Computed values

We ran PBE0-D3(BJ) on r²SCAN+rVV10 geometries on one NH3 molecule in amorphous SiO2 of low density (at one cell's bottleneck, in a ring of 9 Si and 9 O atoms, centred 2.58 Å from the nearest atom of the undisturbed glass, closest contact H to O 2.24 Å) (remark: not checked against measurements; the glass is a bond-switching model) and found that its overall permeation barrier along the optimal minimum-energy path (MEP) through the glass, referenced to the isolated gas species is -0.16 eV and its migration barrier from the lowest-energy site to the highest saddle point on the most favorable path through the glass is 0.67 eV.
When one Cl2 molecule in glassy Si$_4$O$_5$N$_2$ is calculated with rev-vdW-DF2 on r²SCAN+rVV10 geometries (remark: not checked against measurements; a learned potential made the glass; for the intact gas, which may also react with the glass), the overall permeation barrier along the optimal minimum-energy path (MEP) through the glass, referenced to the isolated gas species (5-cell median) is 2.64 eV and the energy barrier for diffusion along the easiest path through the glass (highest point minus lowest-energy site, median of 5 supercells) is 3.08 eV.
When one triplet O2 molecule in organosilicate glass (SiCOH) with two methyl groups to three Si (modelled as Si27C18O45H54) (at one cell's bottleneck, centred 1.75 Å from the nearest atom of the undisturbed glass, closest contact O to H 2.57 Å) is calculated with r²SCAN+rVV10 (remark: not checked against measurements; the glass is a bond-switching model; the search can miss sites where the gas takes an electron or reacts; what the saddle joins is unconfirmed; the top is approximate, as no saddle converged), the overall permeation barrier along the optimal minimum-energy path (MEP) through the glass, referenced to the isolated gas species is -0.06 eV, the migration barrier from the lowest-energy site to the highest saddle point on the most favorable path through the glass is 0.23 eV and the zero-point energy correction to the permeation barrier is 0.02 eV.
When one triplet O2 molecule in amorphous SiO$_2$ (OH/Si = 1/6, modeled as Si$_{36}$O$_{75}$H$_6$) (at one cell's bottleneck, in a ring of 11 Si and 11 O atoms, centred 1.69 Å from the nearest atom of the undisturbed glass, closest contact O to O 2.45 Å) is calculated with PBE0-D3(BJ) on r²SCAN+rVV10 geometries (remark: not checked against measurements; the glass is a bond-switching model; the search can miss sites where the gas takes an electron or reacts), the overall permeation barrier along the optimal minimum-energy path (MEP) through the glass, referenced to the isolated gas species is 0.97 eV and the migration barrier from the lowest-energy site to the highest saddle point on the most favorable path through the glass is 1.16 eV.